First-principles data

outward N diffusion at stepped Ir(211), the most weakly bound atom of an adsorbed layer of 9.6 N atoms/nm² (7 per cell), with the others left on the surface, from its most stable site up to 2.15 Å deep to that on the surface by rev-vdW-DF2 + harmonic transition-state theory (remark: not checked against measurements) => log10 of the rate constant in s⁻¹ (200 °C) 8.7, log10 of the rate constant in s⁻¹ (300 °C) 9.5, log10 of the rate constant in s⁻¹ (400 °C) 10.1
outward diffusion of N at the Si-terminated PtSi(011) surface, axes b < a < c, 1.3 N atoms/nm², from its most stable site 2.37 to 4.73 Å deep to that up to 2.37 Å deep by RPBE + harmonic transition-state theory on rescaled rev-vdW-DF2 geometries and vibrations (remark: not checked against measurements) => log10 of the rate constant in s⁻¹ (200 °C) 3.8, log10 of the rate constant in s⁻¹ (300 °C) 5.4, log10 of the rate constant in s⁻¹ (400 °C) 6.6
amorphous Hf2Si2O5N2, reaction Hf-O + H2 → Hf-H + H-O of one molecule with one Hf-O bond, at one 2.21 Å bond picked for a low transition state, with the attacked Hf bonded to 6 O, and the leaving O to 3 Hf at angles of 99° and 137° to the bond by transition-state theory on r2SCAN+rVV10 (remark: not checked against measurements; a learned potential made the glass; other bonds change too; the search is unsure in glasses with a metal; the attacked bond doesn't fully break; a higher saddle may lie on the way; no tunnelling or back reaction) => log10 of the rate constant in s⁻¹ (once the molecule is beside the bond, 400 °C) 5.4, log10 of the rate per bond in s⁻¹ (in equilibrium with the gas at 1 bar, 400 °C) 1.0, log10 of the rate constant in s⁻¹ (once the molecule is beside the bond, 900 °C) 8.1, log10 of the rate per bond in s⁻¹ (in equilibrium with the gas at 1 bar, 900 °C) 3.4
a-SiO_x with x = 1.75 (simulation cell: Si₄₀O₇₀), reaction Si-O + H2 → Si-H + H-O of one molecule with one Si-O bond, at one 1.63 Å bond picked as typical, with the attacked Si bonded to 3 O and 1 Si, and the leaving O to 2 Si at an angle of 144° to the bond by transition-state theory on r2SCAN+rVV10 (remark: not checked against measurements; the glass is a bond-switching model; may be several orders of magnitude too high; no tunnelling or back reaction) => log10 of the rate constant in s⁻¹ (once the molecule is beside the bond, 25 °C) -42.1, log10 of the rate per bond in s⁻¹ (in equilibrium with the gas at 1 bar, 25 °C) -43.7
amorphous SrTiO₃ network, reaction Sr-O + NH3 → Sr-NH2 + H-O of one molecule with one Sr-O bond, at one 2.61 Å bond picked for a low product, with the attacked Sr bonded to 8 O, and the leaving O to 1 Ti and 3 Sr at angles of 87°, 104° and 159° to the bond by transition-state theory on r2SCAN+rVV10 (remark: not checked against measurements; a learned potential made the glass; other bonds change too; the search is unsure in glasses with a metal; the attacked bond doesn't fully break; no tunnelling or back reaction) => log10 of the rate constant in s⁻¹ (once the molecule is beside the bond, 400 °C) 12.1, log10 of the rate per bond in s⁻¹ (in equilibrium with the gas at 1 bar, 400 °C) 1.2, log10 of the rate constant in s⁻¹ (once the molecule is beside the bond, 900 °C) 12.6, log10 of the rate per bond in s⁻¹ (in equilibrium with the gas at 1 bar, 900 °C) 2.7
inward O transport at the tetragonal MoSi₂(110) surface terminated by both Mo and Si, the most weakly bound atom of an adsorbed layer of 5.6 O atoms/nm² (3 per cell), with the others left on the surface, from its most stable site on the surface to that up to 2.15 Å deep by r2SCAN+rVV10 + harmonic transition-state theory on rescaled rev-vdW-DF2 geometries and vibrations (remark: not checked against measurements; the saddle leads to a state with another adatom moved) => log10 of the rate constant in s⁻¹ (200 °C) -9.4, log10 of the rate constant in s⁻¹ (300 °C) -5.5, log10 of the rate constant in s⁻¹ (400 °C) -2.7
outward diffusion of N at the Mo(111) surface, the most weakly bound atom of an adsorbed layer of 9.7 N atoms/nm² (5 per cell), with the others left on the surface, from its most stable site 2.15 to 4.3 Å deep to that up to 2.15 Å deep by rev-vdW-DF2 + harmonic transition-state theory (remark: not checked against measurements; the layer reconstructs the surface, and other reconstructions may be lower; a whole plane shifted sideways, so it may depend on the slab's size; the saddle leads to a state with another adatom moved) => log10 of the rate constant in s⁻¹ (200 °C) 2.8, log10 of the rate constant in s⁻¹ (300 °C) 4.6, log10 of the rate constant in s⁻¹ (400 °C) 5.9
S diffusion toward the bulk at the N-terminated (101̄1) face of ε-phase TaN, 1.2 S atoms/nm², from its most stable site on the surface to that 2.15 to 4.3 Å deep by r2SCAN+rVV10 + harmonic transition-state theory on rescaled rev-vdW-DF2 geometries and vibrations (remark: not checked against measurements; rough, as the saddle is mainly a motion of other atoms; the saddle leads to a state with a displaced host atom) => log10 of the rate constant in s⁻¹ (200 °C) -100.6, log10 of the rate constant in s⁻¹ (300 °C) -81.0, log10 of the rate constant in s⁻¹ (400 °C) -67.1
amorphous As₂Se₃ network, reaction Se-Se + HCl → Se-Cl + H-Se of one molecule with one Se-Se bond, at one 2.33 Å bond picked as typical, with the attacked Se bonded to 1 Se and 1 As, and the leaving Se to 1 Se and 1 As at an angle of 108° to the bond by transition-state theory on r2SCAN+rVV10 (remark: not checked against measurements; a learned potential made the glass; may be several orders of magnitude too high; the highest of 2 saddles; a higher saddle may lie on the way; no tunnelling or back reaction) => log10 of the rate constant in s⁻¹ (once the molecule is beside the bond, 25 °C) -9.8, log10 of the rate per bond in s⁻¹ (in equilibrium with the gas at 1 bar, 25 °C) -12.3
inward H transport at the spin-polarized, ferromagnetic Co(0001) surface, the most weakly bound atom of an adsorbed layer of 10.5 H atoms/nm² (5 per cell), with the others left on the surface, from its most stable site on the surface to that up to 2.15 Å deep, no tunneling by rev-vdW-DF2 + harmonic transition-state theory (remark: not checked against measurements) => log10 of the rate constant in s⁻¹ (200 °C) 3.9, log10 of the rate constant in s⁻¹ (300 °C) 5.5, log10 of the rate constant in s⁻¹ (400 °C) 6.7
upward diffusion of subsurface fluorine at the Al/Co-terminated (110) facet of CoAl, the most weakly bound atom of an adsorbed layer of 4.4 F atoms/nm² (3 per cell), with the others left on the surface, from its most stable site up to 2.15 Å deep to that on the surface by RPBE + harmonic transition-state theory on rescaled rev-vdW-DF2 geometries and vibrations (remark: not checked against measurements) => log10 of the rate constant in s⁻¹ (200 °C) 12.6, log10 of the rate constant in s⁻¹ (300 °C) 12.7, log10 of the rate constant in s⁻¹ (400 °C) 12.7
H out-diffusion at the Pd(111) surface, the most weakly bound atom of an adsorbed layer of 15.1 H atoms/nm² (9 per cell), with the others left on the surface, from its most stable site up to 2.15 Å deep to that on the surface, no tunneling by RPBE + harmonic transition-state theory on rescaled rev-vdW-DF2 geometries and vibrations (remark: not checked against measurements) => log10 of the rate constant in s⁻¹ (200 °C) 10.7, log10 of the rate constant in s⁻¹ (300 °C) 11.0, log10 of the rate constant in s⁻¹ (400 °C) 11.2
amorphous InGaZnO₄ network, reaction In-O + H2S → In-SH + H-O of one molecule with one In-O bond, at one 2.19 Å bond picked as typical, with the attacked In bonded to 6 O, and the leaving O to 4 In at angles of 108°, 112° and 139° to the bond by transition-state theory on r2SCAN+rVV10 (remark: not checked against measurements; a learned potential made the glass; other bonds change too; may be several orders of magnitude too high; the search is unsure in glasses with a metal; the attacked bond doesn't fully break; no tunnelling or back reaction) => log10 of the rate constant in s⁻¹ (once the molecule is beside the bond, 25 °C) 7.9, log10 of the rate per bond in s⁻¹ (in equilibrium with the gas at 1 bar, 25 °C) -41.7
outward diffusion of H at the Rh(100) surface, the most weakly bound atom of an adsorbed layer of 10.4 H atoms/nm² (6 per cell), with the others left on the surface, from its most stable site 2.15 to 4.3 Å deep to that up to 2.15 Å deep, no tunneling by r2SCAN+rVV10 + harmonic transition-state theory on rescaled rev-vdW-DF2 geometries and vibrations (remark: not checked against measurements; the saddle leads to a state with another adatom moved) => log10 of the rate constant in s⁻¹ (200 °C) 7.2, log10 of the rate constant in s⁻¹ (300 °C) 8.2, log10 of the rate constant in s⁻¹ (400 °C) 8.8
H out-diffusion at the Ru(101̄0) surface, the most weakly bound atom of an adsorbed layer of 14.4 H atoms/nm² (10 per cell), with the others left on the surface, from its most stable site up to 2.15 Å deep to that on the surface, no tunneling by RPBE + harmonic transition-state theory on rescaled rev-vdW-DF2 geometries and vibrations (remark: not checked against measurements; the saddle leads to a state with another adatom moved) => log10 of the rate constant in s⁻¹ (200 °C) 8.4, log10 of the rate constant in s⁻¹ (300 °C) 9.3, log10 of the rate constant in s⁻¹ (400 °C) 9.8